| crystal | system | theory | remark | result |
|---|---|---|---|---|
| the reaction Rh(EtCp)(cod)* + O* → Rh(cyclo[CH2CH2CHCHCH2CHCHCH])(EtCp)* + OH* on Rh(211) | cod: 1,5-cyclooctadiene | harmonic transition-state theory on r2SCAN+rVV10//rev-vdW-DF2 | the same calculation in rev-vdW-DF2 missed its lab check on barriers; the slab's lower magnetic state isn't used | log10 of the forward rate constant in s⁻¹ (200 °C, per site at unit coverages) -4.7; log10 of the forward rate constant in s⁻¹ (300 °C, per site at unit coverages) -1.5; log10 of the forward rate constant in s⁻¹ (400 °C, per site at unit coverages) 0.8; log10 of the backward rate constant in s⁻¹ (300 °C, per site at unit coverages) -12.9 |
| TaN(10-11) surface reaction Ta(NH$_2$)F$_2$* → Ta(NH$_2$)F* + F* (ε phase, N-terminated slab) | - | harmonic transition-state theory on r2SCAN+rVV10//rev-vdW-DF2 | the same calculation in rev-vdW-DF2 missed its lab check on barriers | log10 of the forward rate constant in s⁻¹ (200 °C) 7.9; log10 of the forward rate constant in s⁻¹ (300 °C) 8.8; log10 of the forward rate constant in s⁻¹ (400 °C) 9.4; log10 of the backward rate constant in s⁻¹ (300 °C, per site at unit coverages) 5.7 |
| the reaction RuO(chd)* → RuO* + chd* on Ru(10-15) | chd: 1,3-cyclohexadiene | harmonic transition-state theory on r2SCAN+rVV10//rev-vdW-DF2 | the same calculation in rev-vdW-DF2 missed its lab check on barriers | log10 of the forward rate constant in s⁻¹ (200 °C) 6.5; log10 of the forward rate constant in s⁻¹ (300 °C) 7.7; log10 of the forward rate constant in s⁻¹ (400 °C) 8.5; log10 of the backward rate constant in s⁻¹ (300 °C, per site at unit coverages) 3.7 |
| reaction Mo(N(CH3)2)* → Mo(CH3NCH2)* + H* on Si-terminated Mo3Si(110) | - | harmonic transition-state theory on optB88-vdW//rev-vdW-DF2 | the same calculation in rev-vdW-DF2 missed its lab check on barriers; the barrier may be too low, as DFT didn't follow the whole path | log10 of the forward rate constant in s⁻¹ (200 °C) 5.7; log10 of the forward rate constant in s⁻¹ (300 °C) 7.2; log10 of the forward rate constant in s⁻¹ (400 °C) 8.2; log10 of the backward rate constant in s⁻¹ (300 °C, per site at unit coverages) 10.6 |
| the reaction CH3C(O)CC(CH3)O* → CH3CCC(CH3)O* + O* on Mo(110) | - | harmonic transition-state theory on RPBE//rev-vdW-DF2 | - | log10 of the forward rate constant in s⁻¹ (200 °C) 8.0; log10 of the forward rate constant in s⁻¹ (300 °C) 8.9; log10 of the forward rate constant in s⁻¹ (400 °C) 9.4; log10 of the backward rate constant in s⁻¹ (300 °C, per site at unit coverages) -5.8 |
| Al–Cl bond cleavage in Al(N(CH$_3$)$_2$)2Cl* to give Al(N(CH$_3$)$_2$)2* and Cl* on the Al-terminated (110) surface of Al$_3$Ti | - | harmonic transition-state theory on rev-vdW-DF2 | this method missed its lab check on barriers | log10 of the forward rate constant in s⁻¹ (200 °C) 8.8; log10 of the forward rate constant in s⁻¹ (300 °C) 9.5; log10 of the forward rate constant in s⁻¹ (400 °C) 10.1; log10 of the backward rate constant in s⁻¹ (300 °C, per site at unit coverages) 11.3; log10 of the reaction probability per collision from the gas (300 °C) 0.0 |
| surface reaction CH$_3$N(CH$_3$)CH$_2$CHN(CH)CH$_3$_ads → CH$_3$N(CH$_3$)CH$_2$CHN(C)CH$_3$_ads + H_ads on CoAl(110), Al/Co termination | - | harmonic transition-state theory on rev-vdW-DF2 | this method missed its lab check on barriers | log10 of the forward rate constant in s⁻¹ (200 °C) 10.2; log10 of the forward rate constant in s⁻¹ (300 °C) 10.8; log10 of the forward rate constant in s⁻¹ (400 °C) 11.2; log10 of the backward rate constant in s⁻¹ (300 °C, per site at unit coverages) 4.7 |
| the reaction Mo(NH)(PF3)3* → Mo(PF3)3* + NH* on Mo/N-terminated β-Mo2N(001) | - | harmonic transition-state theory on rev-vdW-DF2 | this method missed its lab check on barriers | log10 of the forward rate constant in s⁻¹ (200 °C) 7.8; log10 of the forward rate constant in s⁻¹ (300 °C) 8.8; log10 of the forward rate constant in s⁻¹ (400 °C) 9.5; log10 of the backward rate constant in s⁻¹ (300 °C, per site at unit coverages) 8.2 |